First-principles data

## monoclinic C₁₀H₁₄Cl₂N₁₀O (P2/c)
r2SCAN+rVV10 results
electrons per atom (filled shells, N 2p): 3.7
band centre from the valence band top (filled shells, N 2p): -5.06 eV
electrons per atom (filled shells, Cl 3p): 5.7
band centre from the valence band top (filled shells, Cl 3p): -0.87 eV

## ScRhIn (Cmcm)
r²SCAN results
electrons per atom (filled shells, Sc 3d): 1.8
band centre from the Fermi level (filled shells, Sc 3d): -2.11 eV
electrons per atom (filled shells, Rh 4d): 8.4
band centre from the Fermi level (filled shells, Rh 4d): -2.59 eV
electrons per atom (filled shells, In 5s): 1.2
band centre from the Fermi level (filled shells, In 5s): -6.02 eV

## K2NaInSb2 (Cmce)
r2SCAN+rVV10 results
electrons per atom (filled shells, K 3p): 6.0
band centre from the valence band top (filled shells, K 3p): -14.69 eV
electrons per atom (filled shells, In 5s): 1.2
band centre from the valence band top (filled shells, In 5s): -5.49 eV
electrons per atom (filled shells, In 5p): 2.0
electrons per atom (filled shells, Sb 5s): 1.6

## tetragonal FrNaCl₂ (P4/nmm)
r2SCAN+rVV10 results
electrons per atom (filled shells, Cl 3p): 5.8
band centre from the valence band top (filled shells, Cl 3p): -0.59 eV

## Mg3Ag2Zn2Ga4 (P-3m1)
r²SCAN results
electrons per atom (filled shells, Ag 4d): 9.8
band centre from the Fermi level (filled shells, Ag 4d): -5.51 eV
electrons per atom (filled shells, Zn 3d): 9.9
band centre from the Fermi level (filled shells, Zn 3d): -7.67 eV
electrons per atom (filled shells, Ga 4s): 1.5
band centre from the Fermi level (filled shells, Ga 4s): -6.19 eV

## orthorhombic Li₃Sr₃Ni₄N₄ (Immm)
r²SCAN results
electrons per atom (filled shells, Ni 3d): 8.7
band centre from the Fermi level (filled shells, Ni 3d): -2.40 eV
electrons per atom (filled shells, N 2p): 4.6
band centre from the Fermi level (filled shells, N 2p): -4.52 eV

## tetragonal Mg₂Ag₅Sn (I4/mmm)
r²SCAN results
electrons per atom (filled shells, Ag 4d): 9.9
band centre from the Fermi level (filled shells, Ag 4d): -5.24 eV
electrons per atom (filled shells, Sn 5s): 1.7
band centre from the Fermi level (filled shells, Sn 5s): -7.73 eV
electrons per atom (filled shells, Sn 5p): 3.5
band centre from the Fermi level (filled shells, Sn 5p): -3.64 eV

## monoclinic EuGdAuTe₃ (P2₁/m)
r2SCAN+rVV10 results
electrons per atom (filled shells, Au 5d): 9.7
band centre from the Fermi level (filled shells, Au 5d): -4.79 eV
electrons per atom (filled shells, Te 5s): 1.7
band centre from the Fermi level (filled shells, Te 5s): -11.69 eV
electrons per atom (filled shells, Te 5p): 4.5
band centre from the Fermi level (filled shells, Te 5p): -3.13 eV